Calculations on Fe$_{2}$PtNi in I4/mmm, no. 139 with PBE yield a net magnetic moment μ of 1.60 μB per atom.
Calculations on Fe$_{2}$Co$_{2}$MnNi in P4/mmm, no. 123 (constrained to the Fe$_{2}$Co$_{2}$PtNi lattice) with PBE yield a net magnetic moment μ of 2.22 μB per atom.
With HSE06, we obtain for TaCrN2 in P4/mmm (+4.5% biaxial strain in the (001) plane) a net magnetic moment μ of 0.74 μB per atom.
With rSCAN, we obtain for CdCuO$_{2}$ in P3m1, no. 156 (+2.4% axial strain in the [0001] direction) a net magnetic moment μ of 0.24 μB per atom.